Relaxed structures from a DFT study of the step O-MoF5* + H2O → O-MoF4(OH)* + HF (earlier: MoF6 binds at O-H and loses F as HF) on hydroxylated monoclinic HfO2(-111), with 2.3 terminal OH and 2.3 bridging OH per nm²

They can include metastable forms, forms that only their symmetry keeps from distorting, and reference structures, such as a clean host or a free molecule. Many lattices were held, and may come from another functional. Learned potentials proposed many of the starting structures, and made any amorphous part.

A slab (5 F, 11 H, 36 Hf, 1 Mo and 78 O atoms), relaxed in r2SCAN+rVV10 with the first 45 atoms held:
131
Lattice="11.8704 0 0 -4.9449 11.0328 0 0 0 23" pbc="T T F"
H 5.751 0.775 4.754
H 0.148 4.439 4.75
H 6.411 8.122 4.751
O 6.536 0.742 5.306
O 0.933 4.409 5.303
O 7.196 8.091 5.304
H 7.313 2.317 5.539
H 1.708 5.995 5.537
H -3.897 9.674 5.537
O 7.827 3.063 5.944
O 2.221 6.74 5.943
O -3.384 10.418 5.944
O 10.59 0.437 6.467
O 4.985 4.115 6.467
O -0.62 7.793 6.467
O 4.18 0.523 6.641
O -1.425 4.201 6.641
O 4.84 7.878 6.641
Hf 9.5 2.307 7.013
Hf 3.895 5.984 7.013
Hf -1.71 9.662 7.013
O 1.743 1.992 7.059
O 8.008 5.67 7.058
O 2.403 9.348 7.057
Hf 6.26 0.164 7.235
Hf 3.756 2.563 7.218
Hf 0.655 3.841 7.234
Hf -1.849 6.241 7.217
Hf 6.92 7.519 7.234
Hf 4.416 9.918 7.217
O 8.253 0.694 7.278
O 2.648 4.372 7.278
O -2.957 8.05 7.277
Hf 0.508 0.409 7.537
Hf 6.774 4.087 7.537
Hf 1.168 7.764 7.537
O 5.817 2.116 7.938
O 0.213 5.793 7.937
O 6.478 9.47 7.937
O -0.556 2.245 8.128
O 5.71 5.923 8.128
O 0.104 9.6 8.128
O 8.502 3.201 8.478
O 2.897 6.879 8.478
O -2.708 10.556 8.478
O 3.707 2.781 9.183
O -1.891 6.475 9.188
O 4.365 10.135 9.177
O 6.611 0.172 9.539
O 1.019 3.839 9.556
O 7.3 7.524 9.558
O 0.205 0.293 9.704
O 6.473 3.987 9.706
O 0.853 7.655 9.699
Hf 5.501 1.983 10.023
Hf -0.11 5.66 10.048
Hf 6.16 9.328 10.02
O 4.213 0.412 10.302
Hf -0.288 2.296 10.33
O -1.391 4.083 10.263
Hf 5.987 5.989 10.334
O 4.873 7.771 10.269
Hf 0.376 9.654 10.335
O 9.618 1.681 10.445
Hf 8.516 3.519 10.489
O 4.024 5.35 10.464
Hf 2.908 7.191 10.479
O -1.581 9.031 10.49
Hf -2.69 10.862 10.512
Hf 8.356 0.121 10.723
Hf 2.75 3.788 10.741
Hf -2.806 7.443 10.773
O 1.743 1.8 11.094
O 8.028 5.511 11.109
O 2.396 9.176 11.056
O 7.229 1.964 11.291
O 1.643 5.644 11.294
O -3.989 9.303 11.315
O 4.511 2.878 11.596
O -1.083 6.523 11.627
O 5.185 10.29 11.571
O -0.279 2.647 12.368
O 6.002 6.357 12.352
O 0.361 10.013 12.392
O 8.886 3.547 12.567
O 3.272 7.268 12.57
O -2.38 10.911 12.655
O 2.376 3.674 12.824
O 3.047 11.024 12.807
O -3.036 7.416 12.92
Hf 1.45 1.723 13.222
Hf 7.712 5.409 13.215
Hf 2.133 9.059 13.189
Hf -3.704 9.334 13.449
Hf 7.707 2.024 13.471
Hf 4.526 3.222 13.522
O 6.525 3.816 13.496
Hf 2.066 5.685 13.466
O 0.878 7.449 13.462
Hf 5.129 10.513 13.519
O 6.249 8.718 13.643
O 0.239 0.084 13.749
Hf -1.032 6.71 13.675
O 9.714 1.426 13.933
O 5.768 1.492 13.933
O 0.113 5.03 13.868
O 4.112 5.142 13.893
Hf 4.868 7.138 13.938
Hf -1.392 3.407 13.96
Hf -0.559 11.013 13.957
O 3.255 1.742 14.24
O 9.498 5.28 14.264
O 3.889 9.066 14.312
O -1.842 9.384 14.563
O 1.108 9.891 14.796
O 0.354 2.561 14.913
O 6.621 6.265 14.884
O 8.586 2.999 15.198
O 2.947 6.7 15.165
H 7.149 6.896 15.402
F -3.796 8.521 15.462
H 0.267 1.911 15.62
H 8.158 3.753 15.621
F -1.031 7.341 15.628
H 2.48 7.407 15.624
H 1.286 9.976 15.736
F -0.796 10.945 16.035
Mo -2.014 9.179 16.459
O -3.012 10.374 17.043
F -2.679 7.814 17.509
F -0.532 9.085 17.55

A slab (5 F, 11 H, 36 Hf, 1 Mo and 78 O atoms), relaxed in rev-vdW-DF2 with the first 45 atoms held:
131
Lattice="11.8704 0 0 -4.9449 11.0328 0 0 0 23" pbc="T T F"
H 5.751 0.775 4.754
H 0.148 4.439 4.75
H 6.411 8.122 4.751
O 6.536 0.742 5.306
O 0.933 4.409 5.303
O 7.196 8.091 5.304
H 7.313 2.317 5.539
H 1.708 5.995 5.537
H -3.897 9.674 5.537
O 7.827 3.063 5.944
O 2.221 6.74 5.943
O -3.384 10.418 5.944
O 10.59 0.437 6.467
O 4.985 4.115 6.467
O -0.62 7.793 6.467
O 4.18 0.523 6.641
O -1.425 4.201 6.641
O 4.84 7.878 6.641
Hf 9.5 2.307 7.013
Hf 3.895 5.984 7.013
Hf -1.71 9.662 7.013
O 1.743 1.992 7.059
O 8.008 5.67 7.058
O 2.403 9.348 7.057
Hf 6.26 0.164 7.235
Hf 3.756 2.563 7.218
Hf 0.655 3.841 7.234
Hf -1.849 6.241 7.217
Hf 6.92 7.519 7.234
Hf 4.416 9.918 7.217
O 8.253 0.694 7.278
O 2.648 4.372 7.278
O -2.957 8.05 7.277
Hf 0.508 0.409 7.537
Hf 6.774 4.087 7.537
Hf 1.168 7.764 7.537
O 5.817 2.116 7.938
O 0.213 5.793 7.937
O 6.478 9.47 7.937
O -0.556 2.245 8.128
O 5.71 5.923 8.128
O 0.104 9.6 8.128
O 8.502 3.201 8.478
O 2.897 6.879 8.478
O -2.708 10.556 8.478
O 3.703 2.779 9.197
O -1.895 6.475 9.202
O 4.363 10.134 9.19
O 6.615 0.172 9.553
O 1.022 3.839 9.571
O 7.305 7.525 9.573
O 0.205 0.289 9.719
O 6.472 3.983 9.722
O 0.853 7.652 9.716
Hf 5.502 1.982 10.037
Hf 6.162 9.327 10.034
Hf -0.111 5.66 10.065
O 4.21 0.41 10.322
O -1.394 4.081 10.284
O 4.87 7.769 10.29
Hf -0.284 2.295 10.356
Hf 5.99 5.988 10.36
Hf 0.38 9.654 10.36
O 9.618 1.677 10.463
Hf 8.511 3.512 10.509
O 4.024 5.345 10.482
Hf 2.903 7.183 10.497
O -1.58 9.026 10.508
Hf -2.695 10.854 10.53
Hf 8.356 0.115 10.753
Hf 2.75 3.782 10.771
Hf -2.806 7.437 10.805
O 1.743 1.794 11.125
O 8.027 5.506 11.137
O 2.397 9.172 11.085
O 7.225 1.957 11.327
O 1.639 5.637 11.33
O -3.992 9.295 11.351
O 4.514 2.868 11.63
O 5.19 10.285 11.603
O -1.081 6.514 11.664
O -0.286 2.639 12.405
O 5.996 6.35 12.388
O 0.355 10.009 12.432
O 8.889 3.546 12.604
O 3.276 7.264 12.607
O -2.376 10.901 12.694
O 3.047 11.016 12.847
O 2.376 3.663 12.865
O -3.035 7.407 12.966
Hf 2.134 9.052 13.231
Hf 1.448 1.712 13.267
Hf 7.711 5.402 13.256
Hf 7.707 2.018 13.52
O 6.521 3.807 13.542
Hf 2.064 5.678 13.513
O 0.874 7.445 13.505
Hf -3.702 9.328 13.499
Hf 4.52 3.207 13.567
Hf 5.127 10.502 13.562
Hf -1.037 6.709 13.728
O 6.249 8.705 13.682
O 0.237 0.078 13.81
O 0.11 5.021 13.917
O 4.111 5.132 13.948
O 9.714 1.419 13.99
O 5.768 1.48 13.996
Hf -1.393 3.402 14.018
Hf 4.865 7.128 13.997
Hf -0.561 10.996 14.02
O 3.248 1.728 14.307
O 9.49 5.275 14.331
O 3.886 9.059 14.378
O -1.851 9.372 14.637
O 6.62 6.252 14.943
O 1.113 9.877 14.854
O 0.36 2.558 14.975
O 2.94 6.687 15.227
O 8.58 2.988 15.262
H 7.153 6.89 15.467
F 8.048 8.52 15.535
H 0.277 1.904 15.691
H 8.146 3.75 15.689
F -1.01 7.327 15.701
H 2.466 7.4 15.691
H 1.317 9.984 15.797
F -0.793 10.932 16.118
Mo -2.026 9.161 16.547
O -3.027 10.368 17.14
F -2.703 7.776 17.584
F -0.55 9.069 17.665

A slab (5 F, 11 H, 36 Hf, 1 Mo and 78 O atoms), relaxed in PBEsol with the first 45 atoms held:
131
Lattice="11.8704 0 0 -4.9449 11.0328 0 0 0 23" pbc="T T F"
H 5.751 0.775 4.754
H 0.148 4.439 4.75
H 6.411 8.122 4.751
O 6.536 0.742 5.306
O 0.933 4.409 5.303
O 7.196 8.091 5.304
H 7.313 2.317 5.539
H 1.708 5.995 5.537
H -3.897 9.674 5.537
O 7.827 3.063 5.944
O 2.221 6.74 5.943
O -3.384 10.418 5.944
O 10.59 0.437 6.467
O 4.985 4.115 6.467
O -0.62 7.793 6.467
O 4.18 0.523 6.641
O -1.425 4.201 6.641
O 4.84 7.878 6.641
Hf 9.5 2.307 7.013
Hf 3.895 5.984 7.013
Hf -1.71 9.662 7.013
O 1.743 1.992 7.059
O 8.008 5.67 7.058
O 2.403 9.348 7.057
Hf 6.26 0.164 7.235
Hf 3.756 2.563 7.218
Hf 0.655 3.841 7.234
Hf -1.849 6.241 7.217
Hf 6.92 7.519 7.234
Hf 4.416 9.918 7.217
O 8.253 0.694 7.278
O 2.648 4.372 7.278
O -2.957 8.05 7.277
Hf 0.508 0.409 7.537
Hf 6.774 4.087 7.537
Hf 1.168 7.764 7.537
O 5.817 2.116 7.938
O 0.213 5.793 7.937
O 6.478 9.47 7.937
O -0.556 2.245 8.128
O 5.71 5.923 8.128
O 0.104 9.6 8.128
O 8.502 3.201 8.478
O 2.897 6.879 8.478
O -2.708 10.556 8.478
O 3.708 2.782 9.184
O -1.891 6.477 9.19
O 4.365 10.136 9.177
O 6.609 0.174 9.542
O 1.018 3.843 9.558
O 7.3 7.527 9.561
O 0.208 0.292 9.703
O 6.477 3.987 9.704
O 0.856 7.656 9.698
Hf 5.5 1.98 10.018
Hf -0.112 5.657 10.044
Hf 6.159 9.324 10.015
O 4.21 0.413 10.305
Hf -0.285 2.3 10.332
O -1.394 4.084 10.265
Hf 5.99 5.992 10.336
O 4.87 7.77 10.268
Hf 0.378 9.658 10.339
O 9.618 1.684 10.447
Hf 8.511 3.517 10.49
O 4.023 5.353 10.463
Hf 2.902 7.188 10.479
O -1.581 9.034 10.492
Hf -2.696 10.859 10.513
Hf 8.356 0.125 10.729
Hf 2.752 3.793 10.746
Hf -2.805 7.447 10.784
O 1.741 1.802 11.095
O 8.026 5.513 11.112
O 2.391 9.177 11.06
O 7.229 1.963 11.295
O 1.643 5.642 11.299
O -3.988 9.299 11.319
O 4.516 2.884 11.591
O -1.079 6.528 11.627
O 5.182 10.287 11.567
O -0.283 2.644 12.367
O 5.996 6.354 12.353
O 0.353 10.008 12.399
O 8.881 3.548 12.568
O 3.269 7.267 12.57
O -2.385 10.913 12.658
O 2.381 3.67 12.826
O 3.048 11.022 12.81
O -3.031 7.416 12.929
Hf 1.449 1.718 13.22
Hf 7.709 5.409 13.216
Hf 2.13 9.055 13.189
Hf 7.71 2.027 13.475
Hf 4.524 3.214 13.518
O 6.527 3.816 13.525
Hf 2.077 5.685 13.469
O 0.886 7.44 13.49
Hf -3.708 9.339 13.455
Hf 5.122 10.506 13.514
O 0.229 0.086 13.747
Hf -1.025 6.691 13.675
O 6.245 8.72 13.651
O 9.712 1.423 13.935
O 5.766 1.493 13.932
O 0.119 5.019 13.872
O 4.117 5.138 13.892
Hf 4.867 7.134 13.945
Hf -1.393 3.399 13.963
Hf -0.562 11.011 13.968
O 3.255 1.74 14.245
O 9.499 5.269 14.268
O 3.883 9.06 14.316
O -1.878 9.419 14.589
O 1.105 9.899 14.791
O 0.351 2.551 14.911
O 6.632 6.285 14.88
O 8.603 2.994 15.198
O 2.977 6.694 15.166
H 7.164 6.963 15.358
F -3.823 8.532 15.482
H 0.245 1.875 15.604
H 8.177 3.772 15.604
F -1.053 7.361 15.615
H 2.512 7.428 15.606
H 1.257 9.962 15.747
F -0.789 10.937 16.055
Mo -2.03 9.182 16.479
O -3.018 10.381 17.089
F -2.694 7.807 17.515
F -0.549 9.077 17.573

A slab (4 F, 12 H, 36 Hf, 1 Mo and 79 O atoms), relaxed in r2SCAN+rVV10 with the first 45 atoms held:
132
Lattice="11.8704 0 0 -4.9449 11.0328 0 0 0 23" pbc="T T F"
H 5.751 0.775 4.754
H 0.148 4.439 4.75
H 6.411 8.122 4.751
O 6.536 0.742 5.306
O 0.933 4.409 5.303
O 7.196 8.091 5.304
H 7.313 2.317 5.539
H 1.708 5.995 5.537
H -3.897 9.674 5.537
O 7.827 3.063 5.944
O 2.221 6.74 5.943
O -3.384 10.418 5.944
O 10.59 0.437 6.467
O 4.985 4.115 6.467
O -0.62 7.793 6.467
O 4.18 0.523 6.641
O -1.425 4.201 6.641
O 4.84 7.878 6.641
Hf 9.5 2.307 7.013
Hf 3.895 5.984 7.013
Hf -1.71 9.662 7.013
O 1.743 1.992 7.059
O 8.008 5.67 7.058
O 2.403 9.348 7.057
Hf 6.26 0.164 7.235
Hf 3.756 2.563 7.218
Hf 0.655 3.841 7.234
Hf -1.849 6.241 7.217
Hf 6.92 7.519 7.234
Hf 4.416 9.918 7.217
O 8.253 0.694 7.278
O 2.648 4.372 7.278
O -2.957 8.05 7.277
Hf 0.508 0.409 7.537
Hf 6.774 4.087 7.537
Hf 1.168 7.764 7.537
O 5.817 2.116 7.938
O 0.213 5.793 7.937
O 6.478 9.47 7.937
O -0.556 2.245 8.128
O 5.71 5.923 8.128
O 0.104 9.6 8.128
O 8.502 3.201 8.478
O 2.897 6.879 8.478
O -2.708 10.556 8.478
O 3.711 2.794 9.185
O -1.886 6.482 9.188
O 4.377 10.155 9.169
O 6.614 0.18 9.533
O 7.299 7.527 9.549
O 1.023 3.845 9.558
O 0.205 0.298 9.709
O 6.468 3.987 9.701
O 0.851 7.653 9.699
Hf 5.499 1.987 10.023
Hf 6.168 9.329 10.018
Hf -0.113 5.664 10.052
O -1.395 4.087 10.238
O 4.872 7.764 10.229
O 4.21 0.413 10.277
Hf -0.28 2.306 10.339
Hf 5.984 5.992 10.329
Hf 0.378 9.659 10.314
O 9.635 1.681 10.484
Hf 8.517 3.528 10.486
O 4.028 5.349 10.479
Hf 2.912 7.188 10.478
O -1.573 9.034 10.5
Hf -2.694 10.861 10.518
Hf 8.357 0.123 10.711
Hf 2.751 3.79 10.749
Hf -2.824 7.458 10.761
O 2.404 9.179 11.032
O 1.754 1.804 11.097
O 8.014 5.511 11.089
O 7.237 1.976 11.286
O 1.64 5.643 11.302
O -3.981 9.309 11.312
O 4.508 2.866 11.605
O -1.093 6.526 11.644
O 5.13 10.199 11.563
O -0.238 2.766 12.358
O 6.014 6.426 12.352
O 0.41 10.078 12.358
O 8.904 3.586 12.566
O 3.294 7.273 12.562
O -2.313 10.909 12.669
O 8.009 0.016 12.798
O 2.396 3.682 12.841
O -3.113 7.416 12.864
Hf 1.477 1.729 13.217
Hf 7.725 5.433 13.201
Hf 2.169 9.073 13.152
O 0.195 0.128 13.346
O 0.89 7.491 13.409
Hf 7.723 2.045 13.459
Hf 4.536 3.224 13.53
O 6.526 3.822 13.455
Hf 2.055 5.705 13.472
Hf -3.658 9.357 13.49
Hf 5.148 10.546 13.488
Hf -1.063 6.851 13.654
O 9.73 1.458 13.935
Hf -1.36 3.474 13.935
O 4.116 5.151 13.923
Hf 4.881 7.149 13.945
O 6.318 8.779 13.87
Hf -0.539 10.967 13.919
O 5.789 1.473 13.957
O 0.126 5.114 13.964
O 3.296 1.716 14.258
O -2.354 5.359 14.252
O -1.542 8.996 14.257
O 3.903 9.073 14.282
O 1.165 9.898 14.801
O 0.353 2.524 14.894
O 6.605 6.219 14.888
O 8.589 3.052 15.183
O 2.934 6.739 15.164
F -3.244 10.443 15.28
H 7.156 6.838 15.394
F -3.419 8.064 15.492
H 0.252 1.879 15.602
H 8.141 3.805 15.587
H 2.479 7.49 15.564
H 1.585 10.243 15.592
O -0.887 7.399 15.833
O -0.92 10.548 16.133
Mo -1.852 9.109 16.261
H -0.572 6.941 16.621
F -3.17 9.474 17.509
F -0.984 8.592 17.848

A slab (4 F, 12 H, 36 Hf, 1 Mo and 79 O atoms), relaxed in rev-vdW-DF2 with the first 45 atoms held:
132
Lattice="11.8704 0 0 -4.9449 11.0328 0 0 0 23" pbc="T T F"
H 5.751 0.775 4.754
H 0.148 4.439 4.75
H 6.411 8.122 4.751
O 6.536 0.742 5.306
O 0.933 4.409 5.303
O 7.196 8.091 5.304
H 7.313 2.317 5.539
H 1.708 5.995 5.537
H -3.897 9.674 5.537
O 7.827 3.063 5.944
O 2.221 6.74 5.943
O -3.384 10.418 5.944
O 10.59 0.437 6.467
O 4.985 4.115 6.467
O -0.62 7.793 6.467
O 4.18 0.523 6.641
O -1.425 4.201 6.641
O 4.84 7.878 6.641
Hf 9.5 2.307 7.013
Hf 3.895 5.984 7.013
Hf -1.71 9.662 7.013
O 1.743 1.992 7.059
O 8.008 5.67 7.058
O 2.403 9.348 7.057
Hf 6.26 0.164 7.235
Hf 3.756 2.563 7.218
Hf 0.655 3.841 7.234
Hf -1.849 6.241 7.217
Hf 6.92 7.519 7.234
Hf 4.416 9.918 7.217
O 8.253 0.694 7.278
O 2.648 4.372 7.278
O -2.957 8.05 7.277
Hf 0.508 0.409 7.537
Hf 6.774 4.087 7.537
Hf 1.168 7.764 7.537
O 5.817 2.116 7.938
O 0.213 5.793 7.937
O 6.478 9.47 7.937
O -0.556 2.245 8.128
O 5.71 5.923 8.128
O 0.104 9.6 8.128
O 8.502 3.201 8.478
O 2.897 6.879 8.478
O -2.708 10.556 8.478
O 3.707 2.794 9.198
O -1.89 6.482 9.202
O 4.374 10.155 9.182
O 6.618 0.18 9.546
O 1.026 3.846 9.573
O 7.303 7.527 9.564
O 0.205 0.295 9.726
O 6.467 3.984 9.718
O 0.851 7.649 9.715
Hf 5.499 1.987 10.038
Hf 6.169 9.328 10.032
Hf -0.114 5.664 10.069
O 4.868 7.763 10.249
O 4.206 0.412 10.295
O -1.399 4.086 10.258
Hf 0.381 9.659 10.338
Hf -0.276 2.307 10.365
Hf 5.987 5.992 10.355
O 9.636 1.676 10.504
Hf 8.512 3.519 10.506
O 4.029 5.343 10.499
Hf 2.907 7.181 10.497
O -1.573 9.028 10.518
Hf -2.699 10.854 10.537
Hf 8.356 0.117 10.741
Hf 2.75 3.783 10.78
Hf -2.825 7.452 10.793
O 1.754 1.8 11.127
O 8.013 5.506 11.119
O 2.403 9.175 11.061
O 7.232 1.968 11.322
O 1.636 5.636 11.339
O -3.986 9.301 11.349
O 4.509 2.855 11.64
O 5.132 10.189 11.597
O -1.092 6.517 11.681
O -0.243 2.761 12.397
O 6.008 6.421 12.39
O 0.403 10.074 12.396
O 8.908 3.583 12.603
O 3.298 7.268 12.598
O -2.309 10.903 12.704
O 8.007 0.007 12.841
O 2.395 3.672 12.883
O -3.114 7.408 12.91
Hf 7.723 5.424 13.244
Hf 2.168 9.065 13.194
Hf 1.476 1.721 13.261
O 0.193 0.121 13.388
Hf 7.722 2.038 13.509
O 6.522 3.812 13.498
Hf 2.054 5.698 13.522
O 0.885 7.485 13.453
Hf -3.654 9.352 13.54
Hf 5.144 10.533 13.534
Hf 4.53 3.208 13.577
Hf -1.069 6.846 13.705
O 6.318 8.767 13.925
O 9.73 1.448 13.993
O 5.791 1.46 14.023
Hf -1.36 3.466 13.995
O 0.124 5.105 14.022
O 4.114 5.14 13.98
Hf 4.879 7.139 14.006
Hf -0.542 10.95 13.98
O 3.29 1.701 14.325
O -2.361 5.352 14.318
O -1.554 8.987 14.325
O 3.897 9.065 14.349
O 6.601 6.198 14.949
O 1.166 9.879 14.864
O 0.359 2.516 14.955
O 8.583 3.041 15.247
O 2.928 6.728 15.228
F -3.261 10.437 15.354
H 7.161 6.816 15.468
H 2.471 7.49 15.63
F -3.431 8.035 15.586
H 1.609 10.248 15.644
H 0.263 1.865 15.673
H 8.129 3.803 15.654
O -0.872 7.396 15.9
O -0.916 10.53 16.22
Mo -1.868 9.092 16.354
H -0.558 6.919 16.691
F -3.19 9.489 17.607
F -1.013 8.545 17.952

A slab (4 F, 12 H, 36 Hf, 1 Mo and 79 O atoms), relaxed in PBEsol with the first 45 atoms held:
132
Lattice="11.8704 0 0 -4.9449 11.0328 0 0 0 23" pbc="T T F"
H 5.751 0.775 4.754
H 0.148 4.439 4.75
H 6.411 8.122 4.751
O 6.536 0.742 5.306
O 0.933 4.409 5.303
O 7.196 8.091 5.304
H 7.313 2.317 5.539
H 1.708 5.995 5.537
H -3.897 9.674 5.537
O 7.827 3.063 5.944
O 2.221 6.74 5.943
O -3.384 10.418 5.944
O 10.59 0.437 6.467
O 4.985 4.115 6.467
O -0.62 7.793 6.467
O 4.18 0.523 6.641
O -1.425 4.201 6.641
O 4.84 7.878 6.641
Hf 9.5 2.307 7.013
Hf 3.895 5.984 7.013
Hf -1.71 9.662 7.013
O 1.743 1.992 7.059
O 8.008 5.67 7.058
O 2.403 9.348 7.057
Hf 6.26 0.164 7.235
Hf 3.756 2.563 7.218
Hf 0.655 3.841 7.234
Hf -1.849 6.241 7.217
Hf 6.92 7.519 7.234
Hf 4.416 9.918 7.217
O 8.253 0.694 7.278
O 2.648 4.372 7.278
O -2.957 8.05 7.277
Hf 0.508 0.409 7.537
Hf 6.774 4.087 7.537
Hf 1.168 7.764 7.537
O 5.817 2.116 7.938
O 0.213 5.793 7.937
O 6.478 9.47 7.937
O -0.556 2.245 8.128
O 5.71 5.923 8.128
O 0.104 9.6 8.128
O 8.502 3.201 8.478
O 2.897 6.879 8.478
O -2.708 10.556 8.478
O 3.709 2.792 9.186
O -1.887 6.481 9.189
O 4.376 10.154 9.171
O 6.612 0.181 9.536
O 1.021 3.848 9.56
O 7.298 7.529 9.552
O 0.208 0.297 9.708
O 6.47 3.986 9.699
O 0.854 7.653 9.698
Hf 5.497 1.983 10.019
Hf -0.115 5.661 10.049
Hf 6.167 9.325 10.014
O -1.397 4.088 10.244
O 4.869 7.764 10.236
O 4.207 0.413 10.285
Hf -0.278 2.309 10.341
Hf 5.985 5.994 10.331
Hf 0.379 9.662 10.319
O 9.634 1.683 10.481
Hf 8.511 3.524 10.486
O 4.026 5.35 10.475
Hf 2.906 7.185 10.479
O -1.575 9.035 10.499
Hf -2.699 10.857 10.52
Hf 8.358 0.127 10.717
Hf 2.751 3.793 10.756
Hf -2.824 7.461 10.769
O 2.401 9.179 11.035
O 1.751 1.803 11.1
O 8.011 5.51 11.09
O 7.236 1.973 11.291
O 1.639 5.64 11.308
O -3.982 9.306 11.318
O 4.512 2.873 11.602
O -1.089 6.534 11.644
O 5.133 10.205 11.561
O -0.244 2.755 12.36
O 6.004 6.409 12.353
O 0.401 10.064 12.366
O 8.899 3.583 12.566
O 3.291 7.269 12.563
O -2.321 10.906 12.674
O 8.009 0.011 12.803
O 2.396 3.677 12.845
O -3.115 7.409 12.869
Hf 1.474 1.722 13.217
Hf 7.72 5.425 13.201
Hf 2.167 9.066 13.153
O 0.192 0.123 13.371
O 0.893 7.483 13.439
Hf 7.726 2.044 13.464
Hf 4.532 3.212 13.529
O 6.527 3.814 13.486
Hf 2.06 5.703 13.478
Hf -3.66 9.355 13.497
Hf 5.142 10.536 13.488
Hf -1.065 6.84 13.657
O 9.728 1.451 13.939
Hf -1.363 3.466 13.94
O 4.116 5.142 13.927
O 6.311 8.773 13.866
Hf -0.542 10.959 13.931
O 5.786 1.466 13.956
O 0.124 5.109 13.967
Hf 4.879 7.14 13.953
O 3.295 1.709 14.262
O -2.356 5.35 14.255
O -1.559 8.986 14.265
O 3.898 9.065 14.291
O 1.164 9.899 14.8
O 0.351 2.523 14.893
O 6.613 6.228 14.884
O 8.609 3.047 15.183
O 2.96 6.732 15.166
F -3.249 10.436 15.299
H 7.181 6.877 15.362
H 2.512 7.511 15.545
F -3.448 8.061 15.509
H 0.232 1.856 15.592
H 8.161 3.823 15.569
H 1.583 10.239 15.605
O -0.914 7.397 15.84
O -0.914 10.535 16.136
Mo -1.869 9.104 16.268
H -0.582 6.957 16.644
F -3.175 9.478 17.526
F -1 8.575 17.854
